First-principles data

We ran MS2 on TlSe in P63/mmc, #194 (initialized in the NiAs-type phase) and found that its density of states within about 0.2 eV of the Fermi level is 0.337 states/eV per atom.
We ran PBEsol on Y2AlN3 in Immm, #71 and found that its transverse speed of sound in a polycrystal is 4.302 km/s and its elastic Debye temperature is 613.0 K.
We ran PET-OMat-S (machine-learned potential) on a 2D sheet of Sb2Te3 (-1% equibiaxial in-plane strain) (remark: without LO-TO splitting) and found that its top optical phonon is 174 cm-1.
We ran GW (G₀W₀@PBEsol) on LaYGa2O6 in P4/mmm and found that its calculated smallest direct gap is 4.938 eV.